First-principles data

With r2SCAN meta-GGA, we obtain for the Sr-Ag-Al compound SrAgAl6 (P4/mmm) an electrical resistivity at 300 K of 18 μΩ-cm. Calculations on CdSnTe2 (R-3m) (on the lattice of MgSnTe2) with GGA-PBEsol yield an electrical resistivity at 300 K of 67 μΩ-cm. With GGA-PBEsol, we obtain for the lutetium gold oxide Lu2AuO2 (I4/mmm) an electrical resistivity at 300 K of 19 μΩ-cm. Calculations on BaPd2Sb (R-3m) with GGA-PBEsol yield an electrical resistivity at 300 K of 28 μΩ-cm. Calculations on SrHfPd2Al (I-4m2) with GGA-PBEsol yield an electrical resistivity at 300 K of 64 μΩ-cm. With r2SCAN meta-GGA, we obtain for the Ca-Cu-Al-Sn compound Ca3CuAl3Sn2 (P-62m) an electrical resistivity at 300 K of 35 μΩ-cm. Calculations on the Au-Pt compound Au2Pt (Immm) with GGA-PBEsol yield an electrical resistivity at 300 K of 3 μΩ-cm. Calculations on ZnGeAs2 (R3m) with r2SCAN meta-GGA (remark: doubtful) yield an electrical resistivity at 300 K of 72 μΩ-cm. With GGA-PBEsol, we obtain for Sc2TeS (R-3m) (at the lattice parameters of Y2TeS) (remark: doubtful) an electrical resistivity at 300 K of 97 μΩ-cm. Calculations on the Mo-Cu compound MoCu4 (I4/m) with GGA-PBEsol yield an electrical resistivity at 300 K of 44 μΩ-cm. With GGA-PBEsol, we obtain for the Co-Pt-Al compound CoPtAl2 (Pmc2_1) an electrical resistivity at 300 K of 19 μΩ-cm. With r2SCAN meta-GGA, we obtain for Mo5W4 (P-3m1) an electrical resistivity at 300 K of 6 μΩ-cm. With r2SCAN meta-GGA, we obtain for the Co-Au-In compound CoAuIn3 (P3m1) (at 3 gigapascals) an electrical resistivity at 300 K of 10 μΩ-cm. Calculations on NbTa4 (I4/mmm) (on the lattice of NbW4) with r2SCAN meta-GGA yield an electrical resistivity at 300 K of 13 μΩ-cm. Calculations on the vanadium tin carbide V3SnC2 (P6_3/mmc) (at the lattice parameters of V3AlC2) with r2SCAN meta-GGA yield an electrical resistivity at 300 K of 34 μΩ-cm.